crystal & space group & system & method & remark & result & measured \\
\hline
Al1 In3 N4 & P-43m, #215 & - & DFT-PBEsol & - & calculated band gap 0.49 eV & - \\
Hg4CdSe2Te3 & Imm2 & +1% biaxial strain in the (010) plane, other dimensions held & DFT-PBEsol & - & energy relative to the unstrained cell 1.987 meV/atom; mean in-plane stress, positive in tension 0.972 GPa & - \\
Br1 H3 Si1 & Cmc2$_1$, #36 & 2 GPa & DFT (LDA) & - & volume 13.1 Å³ per atom & - \\
Hf2 Pt1 Ta3 & R-3m, #166 & cell parameters taken from Hf$_2$V$_3$Pt & hybrid DFT (HSE06) & - & lowest optical phonon at the zone centre (negative if imaginary) 107.3 cm⁻¹ & - \\
Cd1 O2 S2 Zn3 & C2, #5 & +3% (001) biaxial strain & DFT (r2SCAN) & - & lattice constant a 11.47 Å; lattice constant b 5.203 Å; lattice constant c 4.943 Å; density 5.034 g/cm³; mean distance to the nearest neighbour 2.118 Å; shortest distance from Cd to its first shell of neighbours 2.227 Å & - \\
Cs1 O6 Ta1 Te1 & P312, #149 & - & DD-PBE0 & - & calculated band gap 5.29 eV & - \\
Cu2InGaSe4 & I-42m & - & DFT-PBEsol & - & lowest optical phonon at the zone centre (negative if imaginary) 54.59 cm⁻¹; mean lattice thermal conductivity at 300 K 7.549 W/(m K); lattice thermal conductivity along the c axis at 300 K 7.125 W/(m K); mean lattice thermal conductivity at 300 K with a single isotope of each element 7.625 W/(m K) & - \\
beta1-Cu3Al & Fm-3m & - & PET-OMat-S (machine-learned potential) & - & formation energy -0.17 eV per atom & Cu3Al (phase not stated): formation enthalpy -16.8 kcal/mol, or -0.182 eV/atom (298 K) \\
zinc-blende HgSe & - & +2% (110) biaxial strain & BEEF-vdW & - & lowest optical phonon at the zone centre (negative if imaginary) 94.89 cm⁻¹ & - \\
PtSBr2 & P21/m & - & DFT (LDA) & - & volume 22.5 Å³ per atom & - \\
Al1 Pt1 & Pmma, #51 & - & WC & doubtful: it includes the strain energy of another functional's geometry & formation energy -0.95 eV per atom & Al1 Pt1 (P213): formation enthalpy -47.95 kcal/mol (298 K) \\
Sn4PbGeSi2 & I-4 & - & DFT-PBEsol & - & volume 29.8 Å³ per atom & - \\
H1 S1 Y1 & P6$_3$/mmc, #194 & +1% (11-20) biaxial strain & GLLB-SC & - & calculated smallest direct gap 3.906 eV & - \\
rhombohedral ZnIn$_2$S$_4$ & - & - & HSE06+D3 & without LO-TO splitting & highest zone-center phonon 380 cm⁻¹ & - \\
Cl6 In1 Se1 Tl1 & I-4, #82 & -1.6% strain applied along the [001] axis & DFT (r2SCAN) & - & energy relative to the unstrained cell 0.399 meV/atom; uniaxial stress, positive in tension -0.296 GPa & - \\
Al1 Ca1 Ga1 S2 Se2 & P2$_1$, #4 & -1.6% (010) biaxial strain & r2SCAN+D3(BJ)-ATM & - & energy relative to the unstrained cell 4.662 meV/atom; mean in-plane stress, positive in tension -1.968 GPa & - \\
Al2 Mg2 S3 Te2 & P-3m1, #164 & 3 GPa & HSE06+D3 & - & calculated band gap 2.78 eV & - \\
Al4 Cu4 Mo3 V1 & I4mm, #107 & 4 GPa & MN15-L & - & density of states within about 0.4 eV of the Fermi level 0.442 states/eV per atom & - \\
F6 Ga1 Rb3 & P-1, #2 & - & DFT-PBEsol & - & shear modulus (Hill average) 6.98 GPa; Young's modulus (Hill average) 19.66 GPa; Poisson's ratio (Hill average) 0.408; longitudinal speed of sound in a polycrystal 3.330 km/s; transverse speed of sound in a polycrystal 1.313 km/s; elastic Debye temperature 168.9 K & - \\
AlIn2As3 & P6322 & - & PET-OMAD-S (machine-learned potential) & - & bulk modulus 70 GPa & - \\
Hf1 Nb1 Ta1 & P3m1, #156 & - & PBEsol+SOC & doubtful: it includes the strain energy of another functional's geometry & formation energy 0.04 eV per atom & - \\
LuTaN2O & Pmc21 & - & DFT-PBEsol & without LO-TO splitting & highest zone-center phonon 915 cm⁻¹ & - \\
ZrSe2 & P21/m & - & DFT-PBEsol & - & lattice constant a 5.340 Å; lattice constant b 3.879 Å; lattice constant c 6.856 Å; density 6.130 g/cm³; mean distance to the nearest neighbour 2.684 Å; mean distance from Zr to its 7 nearest neighbours 2.746 Å & ZrSe2 (hexagonal, P-3m1): density 5.48 g/cm³ \\
Au1 Cu1 In2 Te4 & I-42m, #121 & - & DFT-PBEsol & - & lowest optical phonon at the zone centre (negative if imaginary) 30.97 cm⁻¹ & - \\